Calculated properties

Formula  System  Method  Remark  C_Q (e²qQ/h) of ¹⁷O [MHz]
low-density non-crystalline InGaZnO$_{4}$ (mass density 4.75 g/cm³)  O atom (bonded to 2 Ga and 1 Zn at 1.81 to 2.07 Å), defect-free, melt-quenched sample 4  r2SCAN with semicore states  such values missed their lab check; a learned potential made the glass  4.17